Simulation summary

compound  space group  theory  result
ScZrSnN  P-6m2, #187  SevenNet-0 (machine-learned potential)  lowest optical-branch frequency at the BZ center (negative for an imaginary mode) 54.95 cm-1
Co2Ni3Ag  P4/mmm, #123  r²SCAN  atomic volume 12 A^3/atom